H interstitial in the interfacial region of Al2O3 on In-terminated (001) InP, 0.3 Å into the InP from interface 2, the lower cation-terminated (001) face of InP against Al2O3, bonded to 1 O at charge +1, bonded to 1 O at charge -1 by HSE06 (remark: one site in one model; one charge is only metastable; includes a wider rearrangement of the stack; the H stays a proton, with its electrons on the stack's own atoms; not converged with the cell's size; this method missed its lab check) -> (0/-1) charge transition level above the VBM of InP 1.72 eV, (0/-1) charge transition level below the CBM of InP -0.40 eV, 0/-1 CTL referenced to the VBM of amorphous Al2O3 3.03 eV, (0/-1) charge transition level below the CBM of amorphous Al2O3 2.41 eV